Calculated properties

Formula  Space group  Theory  Result
Ga1 Hf4 N2 Sn1  P-6m2  r2SCAN  mean interband ε2 from 800 to 2500 nm 30
Cs2MnAlS4  Fddd  r2SCAN+rVV10  electron mass (along b) 2.3 m_e; electron mass (along a) 3.6 m_e
Hf1 O6 Ti2  C2/m  r2SCAN shifted to the HSE06 gap  onset of direct absorption at 1 per μm 4.89 eV; calculated onset above band gap 0.20 eV; onset of direct absorption at 10 per μm 5.12 eV; direct absorption at 589 nm 0.00 per μm; efficiency of an ideal solar cell 0.5 μm thick by direct absorption 0.0 %
Ca1 La1 Pd2  Fm-3m  r2SCAN  mean Bader basin volume (Ca) 13.8 Å³; mean Bader basin volume (La) 22.1 Å³; mean Bader basin volume (Pd) 28.5 Å³
F6 Sn1 Tc1  R-3  r2SCAN  hole mass (in the ab plane) 2.8 m_e; hole mass (along c) 2.2 m_e
C1 Eu1 F1 O3  C2  r2SCAN  electron mass (along c) 18 m_e
C14H12FNO2  Pc  r2SCAN+rVV10  mean Bader charge (C) 0.21 e; mean Bader charge (H) 0.12 e; mean Bader charge (O) -1.19 e; mean Bader charge (N) -1.34 e; mean Bader charge (F) -0.70 e
K3NaW2O8  C2/c  r2SCAN shifted to the HSE06 gap  refractive index at long wavelengths 1.73; electronic permittivity 2.99; refractive index at 589 nm 1.75; birefringence at long wavelengths 0.023; birefringence at 589 nm 0.024; Abbe number 41
Fe5 La2 Si4  Fmmm  r2SCAN + SOC  spin magnetisation 0.15 T
Na10EuSn12  I-43m  r2SCAN  nearest neighbours (Sn–Sn) 2.90 Å; nearest neighbours (Na–Sn) 3.22 Å; nearest neighbours (Eu–Sn) 3.45 Å
Cs2 Hf1 S6 U1  R-3m  r2SCAN+rVV10  energy of formation -1.62 eV per atom
C3 Na2 O2  C2/c  HSE06  calculated least direct gap 5.11 eV; calculated band gap with spin-orbit coupling 5.09 eV
C10H4Br2O3  P2_1/c  r2SCAN+rVV10  mean Bader charge (C) 0.30 e; mean Bader charge (H) 0.14 e; mean Bader charge (O) -1.19 e; mean Bader charge (Br) -0.01 e
Ni2 Si1 Sr1  P6_3/mmc  r2SCAN  nearest neighbours (Ni–Si) 2.34 Å; nearest neighbours (Sr–Ni) 2.98 Å
YScPd2  P4/mmm  r2SCAN  plasma frequency 6.02 eV; rms Fermi velocity 6.77 ×10⁵ m/s; resistivity times mean free path 9.45 ×10⁻¹⁶ Ω m²; lowest plasma frequency 5.99 eV; highest plasma frequency 6.09 eV; resistivity times mean free path along best axis 9.36 ×10⁻¹⁶ Ω m²
Hf2 Mn1 Ni9  P4/mmm  r2SCAN  plasma frequency 3.22 eV; rms Fermi velocity 3.53 ×10⁵ m/s; resistivity times mean free path 20.3 ×10⁻¹⁶ Ω m²; lowest plasma frequency 2.41 eV; highest plasma frequency 3.56 eV; resistivity times mean free path along best axis 16.6 ×10⁻¹⁶ Ω m²
Ag2AuZn6  C2/c  r2SCAN  nearest neighbours (Zn–Zn) 2.61 Å; nearest neighbours (Au–Zn) 2.65 Å; nearest neighbours (Ag–Zn) 2.70 Å
Al3 Er1  R-3m  r2SCAN  resistivity times mean free path along worst axis 22.3 ×10⁻¹⁶ Ω m²
Al1 Au4 Sn1  C2/m  r2SCAN  volume 18.5 Å³ per atom
Ag1 In1 Se3 Zn1  Cm  r2SCAN+rVV10  hole mass (along b) 0.26 m_e; hole mass (along c) 1.7 m_e; hole mass (normal to the bc plane) 22 m_e
Ba1 In1 P2 Rb1  C2/m  HSE06  calculated band gap 1.02 eV
Br3 Cr1 Rb1  P-1  r2SCAN+U+rVV10  mean electron mass 3.90 electron masses
Ag3 B1 O3  P6_3/mmc  r2SCAN+rVV10  nearest neighbours (B–O) 1.37 Å; nearest neighbours (Ag–O) 2.19 Å
Ag3 Au12 Ti1  P4/mmm  r2SCAN  volume 17.4 Å³ per atom